{"compound": "surface reaction Ta(NH)Cl4(a) → TaNCl4(a) + H(a) on the N termination of ε-TaN(10-11)", "method": "harmonic transition-state theory on rev-vdW-DF2", "remark": "this method missed its lab check on barriers; the barrier may be far too high, as the path may not begin at the reactant's lowest pose", "300 °C reverse rate constant per site at unit coverages, log10(k/s⁻¹)": -2.2}
{"compound": "gas-phase dissociation Rh(allyl)3 → Rh(allyl)2 + allyl", "method": "ωB97M-V//ωB97X-D3(BJ)", "remark": "not checked against measurements", "dissociation energy at 0 K [eV]": 2.03}
{"compound": "4H-SiC", "space_group": "P63mc", "system": "Ca on Si's site, on the 2a site with 4 C neighbours at a mean 1.88 Å, with the pure elements as reservoirs", "method": "rev-vdW-DF2 with HSE06 band edges", "remark": "not converged with the cell's size; not checked against measurements", "midgap formation energy [eV]": 5.27, "stable charge state q at midgap E_F [e]": -1}
{"compound": "O interstitial in amorphous In-Ga-Zn-O (In:Ga:Zn = 2:3:1)", "system": "charge -2, as an oxide ion, with O bonded to Zn at 1.96 Å, In at 2.11 Å, In at 2.26 Å, In at 2.34 Å", "method": "r²SCAN", "remark": "a learned potential made the glass", "highest harmonic LVM wavenumber of the defect in a rigid host [cm-1]": 520, "QTAIM charge of that O atom [e]": -1.28}